DFT results

* free-standing graphene with a six-atom hole (one ring), in a periodic sheet of 66 atoms: rev-vdW-DF2 on r²SCAN+rVV10 geometries size of the largest atomic moment that opposes the main one (in its PAW sphere) 0.51 μB, size of the largest atomic moment (in its PAW sphere) 0.51 μB
* one Ne atom + pristine monolayer graphene (free-standing), at the penetration transition state: HSE06-D3(BJ) on r²SCAN+rVV10 geometries (remark: bonds of the sheet break open) size of the largest atomic moment that opposes the main one (in its PAW sphere) 0.28 μB, size of the largest atomic moment (in its PAW sphere) 0.28 μB
* one He atom on free-standing monolayer 1H-MoS2 with two neighbouring S vacancies in the upper face, at the transition state for passing through: rev-vdW-DF2 on r²SCAN+rVV10 geometries size of the largest atomic moment that opposes the main one (in its PAW sphere) 0.34 μB, size of the largest atomic moment (in its PAW sphere) 0.34 μB
* one Ar atom on free-standing graphene with a six-atom hole (one ring), at the transition state for passing through: HSE06-D3(BJ) on r²SCAN+rVV10 geometries size of the largest atomic moment that opposes the main one (in its PAW sphere) 0.59 μB, size of the largest atomic moment (in its PAW sphere) 0.59 μB
* one Kr atom on free-standing graphene with a six-atom hole (one ring), noncovalently adsorbed: RPBE-D3(0) on r²SCAN+rVV10 geometries size of the largest atomic moment that opposes the main one (in its PAW sphere) 0.52 μB, size of the largest atomic moment (in its PAW sphere) 0.52 μB